DFT results

According to optB86b-vdW, CuSbSe in Pmn21 has a computed bandgap of 0.00 eV.
According to diffusion Monte Carlo on cohesion (with LDA's fixed nodes, against r2SCAN), BaSrCa2Si2O8 in P-3 has a ΔE_coh (DMC − DFT) of -0.05 eV/atom.
At the DFT-r2SCAN level, the (213) surface of Cs2PBr5 in I4mm shows a γ_surf of 0.10 J/m^2.
At the DFT-r2SCAN level, a (110)-oriented surface of TiWN2 in P4/mmm shows a γ_surf of 1.07 J/m^2.
At the DFT-r2SCAN level, Hf2MoIr in Fm-3m shows an enthalpy of formation of -0.64 eV/atom.
At the r2SCAN+rVV10 level, Ba2Sb2O7 in Imma shows a magnetic moment per atom of 0.00 μ_B/atom.
At the diffusion Monte Carlo on cohesion (with LDA's fixed nodes, against r2SCAN+rVV10) level, K4ZrTe4 in P42/nmc shows a ΔE_coh (DMC − DFT) of -0.06 eV/atom.
At the DFT-r2SCAN level, ScFeAl in Amm2 shows a theoretical density of 4.36 g/cc, a signed distance to the hull of all other phases (positive above) of 1 meV/atom, an E_coh of 4.46 eV/atom and a total DOS at the Fermi energy of 0.40 per eV per atom.
At the r2SCAN+U level, La2MnTiO6 in P21/c shows an incompressibility of 159 GPa.
At the DFT-r2SCAN level, YFe4Ge2 in P42/mnm shows a theoretical density of 7.14 g/cc, a signed distance to the hull of all other phases (positive above) of 69 meV/atom, an E_coh of 4.64 eV/atom and a total DOS at the Fermi energy of 0.50 per eV per atom.
According to DFT-r2SCAN, NaCo2S4 in Pm has an enthalpy of formation of -0.62 eV/atom.
At the DFT-r2SCAN level, a (11-20)-oriented surface of Ti2In in P-3m1 shows a workfunction of 4.39 eV.